{"formula": "K2BaMoWO8", "sg": "R3m", "xc": "HSE06", "volume [Å³/atom]": 18}